Simulation summary

Task: estimate the r2SCAN+rVV10 result for the band of the O-H stretch of hydrogen-bonded OH bonded to Si (one mode per cell) at the reacting site after the step O-H* + Hf(NEt2)4 → O-Hf(NEt2)3* + HNEt2 on α-cristobalite SiO2(101) with 4.9 single silanols per nm² (1.6 nm² cell) (remark: not checked against measurements; the product may have lower forms).
Answer: infrared intensity (per cell, field normal to the surface) 590 km/mol